{"formula": "fluorinated anatase TiO2(001), with 4.7 terminal F per nm²", "case": "recoil ejection of O from the surface, single trajectory, O bonded to 3 Ti atoms of the slab and 1.90 Å lower than the highest atom, given 13.44 eV of kinetic energy along the outward normal, 1.28 nm² supercell, T = 0 K", "xc": "r2SCAN molecular dynamics", "kinetic energy of the oxygen atom's motion normal to the surface at 4.3 fs into the trajectory [eV]": 12.27, "kinetic energy of the oxygen atom's motion normal to the surface at 8.93 fs into the trajectory [eV]": 9.73, "kinetic energy of the oxygen atom's motion normal to the surface at 13.35 fs into the trajectory [eV]": 6.93, "kinetic energy of the oxygen atom's motion normal to the surface at 19.82 fs into the trajectory [eV]": 4.55, "kinetic energy of the oxygen atom's motion normal to the surface at 27.53 fs into the trajectory [eV]": 3.01, "kinetic energy of the oxygen atom's motion normal to the surface at 36.82 fs into the trajectory [eV]": 1.84}
{"formula": "HfO2 (orthorhombic, Pca21, polar) with 1.56% of the anions replaced by N and 1.56% by H", "case": "no applied stress, Hf32O62NH model cell, single-domain crystal, axis convention: 1 the longest axis, 3 parallel to P on the fluorite-referenced branch", "xc": "HSE06", "remark": "not checked against measurements", "d33 [pm/V]": -1.2, "d31 [pm/V]": -3.6, "d32 [pm/V]": -1.6, "d15 [pm/V]": -3.1, "d24 [pm/V]": 5.3, "d33,f piezo coefficient of a clamped thin film (c-axis direction) [pm/V]": -2.64}
{"formula": "hexagonal hafnium diboride", "sg": "#191", "case": "added Rh atom, B-site kick-out, with the displaced B kept in the cell", "xc": "r2SCAN", "local magnetic moment on Rh [μ_B]": 0, "defect relaxation volume [Å³]": 28.5, "minimum Rh-B distance [Å]": 2.02, "minimum Rh-Hf distance [Å]": 2.62}
{"formula": "zincblende gallium monoarsenide", "sg": "#216", "case": "(B_Ga–Ga_As) defect complex, charge +1, spin 1/2, about Cs symmetry, nucleus: As with 1 B at 2.14 Å and 3 Ga at 2.47 to 2.49 Å, 3.47 Å from the atom with the most spin, mean of 2 alike", "xc": "DD-PBE0 on HSE06 geometries", "remark": "probably depends on the cell's size; the isotropic part lacks core polarization", "isotropic hyperfine coupling to arsenic-75 [MHz]": 16.6, "⁷⁵As dipolar hyperfine coupling A_dip (A∥ = A_iso + 2A_dip) [MHz]": 4.11}